DFT results

AlSb (P4/mmm, #123) by SCAN (remark: doubtful) => density of states N(E) averaged over approximately E_F ± 0.2 eV 0.466 states/eV per atom, ⟨v_F⟩ 9.780 10⁵ m/s
AlFeY2O6 (Fm-3m, #225), at a pressure of 5 GPa by LAK => density of states N(E) averaged over approximately E_F ± 0.2 eV 0.411 states/eV per atom, spin polarization near E_F -100 %, largest single-site spin moment (m_max) 0.882 Bohr magnetons
NbZr4N5 (Immm) by vdW-DF-cx => density of states N(E) averaged over approximately E_F ± 0.2 eV 0.370 states/eV per atom
TaGe (P63/mmc) by r²SCAN (remark: doubtful) => density of states N(E) averaged over approximately E_F ± 0.2 eV 0.463 states/eV per atom
Sn2CGe (Pm) by rev-vdW-DF2 (remark: doubtful) => density of states N(E) averaged over approximately E_F ± 0.2 eV 0.362 states/eV per atom
FeNiCdZn (Pmm2) by GGA-PBE => density of states N(E) averaged over approximately E_F ± 0.2 eV 0.621 states/eV per atom, ⟨v_F⟩ 3.475 10⁵ m/s, spin polarization near E_F -48.61 %, largest single-site spin moment (m_max) 2.665 Bohr magnetons
Al3AuLa (I4mm, #107) by r²SCAN => density of states N(E) averaged over approximately E_F ± 0.2 eV 0.243 states/eV per atom
CoFe3 (Cmmm, #65), uniaxial strain ε = +0.8% along [100] by GGA-PBEsol => density of states N(E) averaged over approximately E_F ± 0.2 eV 0.886 states/eV per atom, ⟨v_F⟩ 3.184 10⁵ m/s, spin polarization near E_F -7.47 %, largest single-site spin moment (m_max) 2.413 Bohr magnetons, E_strained − E_unstrained 0.326 meV per atom, tension-positive uniaxial stress 1.301 GPa
CoNi2Cu2 (R-3m), -0.5% biaxial strain in the (0001) plane by GGA-PBEsol => density of states N(E) averaged over approximately E_F ± 0.2 eV 0.958 states/eV per atom, spin polarization near E_F -64.00 %, largest single-site spin moment (m_max) 1.642 Bohr magnetons, E_strained − E_unstrained 0.776 meV per atom, mean biaxial stress (tension positive) -2.210 GPa
VPbSe3 (Pm-3m, #221) by revPBE (remark: not the ground state) => density of states N(E) averaged over approximately E_F ± 0.2 eV 0.858 states/eV per atom, spin polarization near E_F 71.13 %
hexagonal Pt2Si, uniaxial strain ε = +3.6% along [0001] by r²SCAN => density of states N(E) averaged over approximately E_F ± 0.2 eV 0.206 states/eV per atom, E_strained − E_unstrained 7.178 meV per atom, tension-positive uniaxial stress 4.208 GPa
alpha-Sn, uniaxial strain ε = +1.5% along [111] by PBE+D3(BJ)+SOC => density of states N(E) averaged over approximately E_F ± 0.2 eV 0.070 states/eV per atom
FeRuBi2O6 (R3, #146) by r²SCAN => density of states N(E) averaged over approximately E_F ± 0.2 eV 0.495 states/eV per atom, spin polarization near E_F 61.10 %, largest single-site spin moment (m_max) 3.967 Bohr magnetons
Ta2Te (P4/nmm, #129) by LDA (VWN) => density of states N(E) averaged over approximately E_F ± 0.2 eV 0.722 states/eV per atom
rock-salt TaC, (001) biaxial strain, ε = -2% by GGA-PBE => density of states N(E) averaged over approximately E_F ± 0.2 eV 0.306 states/eV per atom, ⟨v_F⟩ 9.855 10⁵ m/s, E_strained − E_unstrained 25.53 meV per atom, mean biaxial stress (tension positive) -19.07 GPa
SnAu3 (P-6m2, #187), at a pressure of 5 GPa by LAK => density of states N(E) averaged over approximately E_F ± 0.2 eV 0.289 states/eV per atom, ⟨v_F⟩ 12.19 10⁵ m/s